DFT results

With r2SCAN+rVV10, we obtain for (1-ethyl-1,4-cyclohexadiene)(ethylbenzene)ruthenium adsorbed on a full inhibitor layer of bis(dimethylamino)dimethylsilane (bound by SiMe2(NMe2)2 → SiC6H17N2* + ½ H2; 1.9 per nm²), less one molecule per cell, on bare Ru(0001) surface (1.57 nm² supercell) a shortest distance from the molecule's C to the surface's Ru of 2.20 Å, a Δz of the precursor's Ru from the undisturbed layer's top heavy atom, positive above it of -0.7 Å and a net Bader charge of the adsorbed molecule of -0.63 e.